interstitial hydrogen near the interface between nitrided SiO2 and 4H-SiC(11-20), 2.3 Å deep in the amorphous SiO2 measured from interface #1, number of bonds: 1 to N for charge +1 e, 1 to Si for charge -1 e; DFT-HSE06 (remark: one site in one model; its depth differs with its charge; this method missed its lab check); position of the +1/-1 charge transition level relative to the valence-band maximum of 4H-SiC 2.75 eV; thermodynamic charge-transition level ε(+1/-1) below the conduction-band minimum of 4H-SiC 0.39 eV; thermodynamic transition level ε(+1/-1) relative to the valence band maximum of amorphous SiO2 5.29 eV; separation between the amorphous SiO2 conduction-band edge and the +1/-1 trap level, E_C − E_t 2.18 eV